DFT results

Within optB88-vdW, a (100)-oriented surface of NbWGe2Si2 (space group C2/m, monoclinic) (thickness t = 16.3 Å) (remark: doubtful: it includes the strain energy of another functional's geometry) is found to have a γ_surf of 1.6 J m-2.

A (110)-oriented surface of ordered Mg0.2Cd0.8O (space group I4/mmm, tetragonal) (thickness t = 9.3 Å) was studied in HSE06, where its γ_surf equals 0.6 J m-2.

A (001)-oriented surface of Nb4SnSe8 (space group F-43m, cubic) (thickness t = 10.5 Å) was studied in PBEsol, where its γ_surf equals 0.3 J m-2.

A (100)-oriented surface of SrPd2Au4 (space group I4/mmm, tetragonal) (thickness t = 10.4 Å) was studied in PET-OMat-S (machine-learned potential), where its γ_surf equals 0.8 J m-2.

The (11-20) surface of HfTiNi2 (space group R-3m) (6.2 Å film) was studied in PBEsol, where its γ_surf equals 2.2 J m-2.

Within PET-OMAD-S (machine-learned potential), a (11-20)-oriented surface of ordered Cd0.5Hg0.5S (space group R3m, rhombohedral) (thickness t = 6.2 Å) is found to have a γ_surf of 0.4 J m-2.

The (11-20) surface of Ni3Si4 (space group R-3m) (5.4 Å film) was studied in r²SCAN, where its γ_surf equals 1.7 J m-2.

Within r²SCAN, a (100)-oriented surface of ordered GaAs0.5Sb0.5 (space group Pmn21, orthorhombic) (thickness t = 10.4 Å) is found to have a γ_surf of 0.6 J m-2.

The (110) surface of Nb4VIr5 (space group P4/mmm) (8.0 Å film) was studied in r2SCAN+SOC, where its γ_surf equals 3.0 J m-2.

The (0001) surface of hcp Sn (space group P63/mmc) (21.3 Å film) was studied in PET-MAD-S 1.6 (machine-learned potential), where its γ_surf equals 0.3 J m-2. As measured, Sn (phase not stated) has a mean surface energy of 0.68 J/m² (at melting point).

Within vdW-DF2, a (100)-oriented surface of SnGe2Se2Te (space group Cmc21, orthorhombic) (thickness t = 8.7 Å) (remark: doubtful: it includes the strain energy of another functional's geometry) is found to have a γ_surf of 0.2 J m-2.

A (0001)-oriented surface of Nb3N2 (space group R-3c, rhombohedral) (thickness t = 10.3 Å) was studied in HISS (remark: doubtful: it includes the strain energy of another functional's geometry), where its γ_surf equals 2.8 J m-2.

Within PBEsol, the (10-10) surface of YbPdPb (space group P-62m) (6.8 Å film) is found to have a γ_surf of 1.1 J m-2.

A (101)-oriented surface of FeCo3Ga2 (space group P4/mmm, tetragonal) (thickness t = 10.8 Å) was studied in HSE06 (remark: doubtful: it includes the strain energy of another functional's geometry), where its γ_surf equals 1.8 J m-2.

A (110)-oriented surface of Nb2CN (space group Cmc21, orthorhombic) (thickness t = 4.1 Å) was studied in LDA (remark: doubtful: it includes the strain energy of another functional's geometry), where its γ_surf equals 2.9 J m-2.

Within r²SCAN, a (100)-oriented surface of NaLi2CrO4 (space group I-42m, tetragonal) (thickness t = 10.0 Å) is found to have a γ_surf of 0.7 J m-2.

Within HSE06, the (110) surface of Co5Ga4Al (space group P4/mmm) (4.0 Å film) (remark: doubtful: it includes the strain energy of another functional's geometry) is found to have a γ_surf of 0.9 J m-2.

Within PBEsol, a (0001)-oriented surface of trigonal Na3InCl6 (thickness t = 6.2 Å) is found to have a γ_surf of 0.2 J m-2.

A (100)-oriented surface of Ba3GeO (space group Pnma, orthorhombic) (thickness t = 3.8 Å) was studied in r²SCAN, where its γ_surf equals 0.5 J m-2.

A (010)-oriented surface of yttrium orthoniobate (YNbO4) (space group P2/c, monoclinic) (thickness t = 16.2 Å) was studied in MACE-MPA-0 (machine-learned potential), where its γ_surf equals 1.1 J m-2.

A (100)-oriented surface of Cu5Al2Si (space group I4/mmm, tetragonal) (thickness t = 3.8 Å) was studied in LDA (remark: doubtful: it includes the strain energy of another functional's geometry), where its γ_surf equals 1.6 J m-2.

A (010)-oriented surface of Hg2As3Br (space group C2/c, monoclinic) (thickness t = 9.3 Å) was studied in MACE-MPA-0 (machine-learned potential), where its γ_surf equals 0.4 J m-2.

Within PET-OMat-S (machine-learned potential), a (010)-oriented surface of YNiZn3 (space group P21/m, monoclinic) (thickness t = 6.0 Å) is found to have a γ_surf of 1.1 J m-2.

The (11-20) surface of Y4RuCu2Zn (space group R-3m) (12.2 Å film) was studied in r²SCAN, where its γ_surf equals 1.2 J m-2.